Crystal, Space group, Case, Method, Remark, Result, lab value
PbCd₅Se₆, "C2/m, monoclinic", -, SevenNet-l3i5 (machine-learned potential), -, formation energy per atom -0.50 eV/atom, -
YZrP₂, "C2/m, monoclinic", -, r²SCAN+SOC, -, cell volume per atom 20.4 Å3/atom, -
CaHfGeO₅, "C2/c, monoclinic", "under biaxial strain of +3% in the (001) plane, other dimensions fixed", RS-DDH+SOC, -, theoretical band-gap energy 6.34 eV, -
ZnTaVO₆, "P1, triclinic", -, PBEsol, doubtful: the cell and its end members may not have kept one structure, formation energy referenced to the C2 phases of ZnV₂O₆ and ZnTa₂O₆ 46.26 meV/atom, -
InGa₃AlN₅, "Imm2, orthorhombic", -, PET-OMat-S (machine-learned potential), -, B_0 159 GPa, -
TaZrN₂, "Pmc2₁, orthorhombic", -, optB88-vdW, -, DOS within ~0.2 eV of E_F 0.355 states/eV per atom, -
Ca₃BPO₃, "P6₃/mmc, hexagonal", -, PBEsol+D3(BJ), doubtful, harmonic average of the effective mass of holes over crystal directions 1.374 m₀, -
Ca₂PdN₂, "I4/mmm, tetragonal", -, LDA, -, DOS within ~0.2 eV of E_F 0.839 states/eV per atom, -
HfCuGe, "P6₃mc, hexagonal", at the lattice parameters of HfCuSn, mBEEF, -, DOS within ~0.2 eV of E_F 0.349 states/eV per atom, -
RbK₂LaBr₆, "R3, rhombohedral", -, N12, -, theoretical band-gap energy 3.27 eV, -
BaYAu₂, "P4/mmm, tetragonal", -, PET-OMat-S (machine-learned potential), -, arithmetic mean of the Voigt and Reuss shear moduli 17.47 GPa; polycrystalline Young's modulus (Hill) 46.82 GPa; C11 76.45 GPa; C12 36.32 GPa; C13 32.68 GPa; C33 83.32 GPa, -
HfTa3CN3, Pm-3m, -, LDA (VWN), -, DOS within ~0.2 eV of E_F 0.390 states/eV per atom, -
MgSc₂Zn, "P4mm, tetragonal", -, vdW-DF2, -, cell volume per atom 22.0 Å3/atom, -
zinc-blende ZnS, F-43m, -, PBEsol, -, "κ_l,avg (300 K) 41.30 W/(m K); mean phonon thermal conductivity κ_ph at 300 K, excluding phonon-isotope scattering 47.99 W/(m K)", "thermal conductivity = 26 W/(m K) (zincblende, 300 K)"
AlVO₄, "F4̄3m, cubic", under 4.5 GPa, PBEsol, -, frequency of the lowest Γ-point optical mode (negative values denote imaginary frequencies) -117.5 1/cm, -
WPtCd, "P4/nmm, tetragonal", "under biaxial strain of +3% in the (001) plane, other dimensions fixed", r²SCAN, -, frequency of the lowest Γ-point optical mode (negative values denote imaginary frequencies) -28.14 1/cm, -
TaVSi₂As₂, "P4mm, tetragonal", -, PET-OMat-S (machine-learned potential), -, cell volume per atom 15.4 Å3/atom, -
SrMg₂TeO₆, "R3̄, rhombohedral", under 5 GPa, GW (G0W0 from HSE06), -, theoretical band-gap energy 6.60 eV, -
ScZr₃Ga₂, "P4̄m2, tetragonal", -, AM05, -, theoretical band-gap energy 0.00 eV, -
Ti6O, P-31m, "+2% biaxial strain in the (11-20) plane, other dimensions held", HSE06, -, DOS within ~0.2 eV of E_F 0.485 states/eV per atom; total energy per atom referenced to zero strain 12.94 meV/atom; avg. in-plane stress (+ = tension) 6.623 GPa, -
Hf₅ZrO₆, "P6̄, hexagonal", -, r²SCAN, -, DOS within ~0.4 eV of E_F 0.042 states/eV per atom; highest Gamma-point phonon wavenumber of the calculated cell 550.5 1/cm; formation energy referenced to the P6̄2m phases of ZrO and HfO -3.761 meV/atom, -
CuAg₂In, "I4/mmm, tetragonal", -, optB88-vdW, -, DOS within ~0.2 eV of E_F 0.311 states/eV per atom; mean magnitude of the group velocity on the Fermi surface 11.51 10⁵ m/s, -
Hf2NiAl, Pmm2, -, optB86b-vdW, -, formation energy per atom -0.29 eV/atom, -
Al₃GaO₆, "Pc, monoclinic", +1% [010] uniaxial strain, PBEsol, without LO-TO splitting, highest phonon wavenumber at q = 0 (without LO–TO splitting) 753 1/cm, -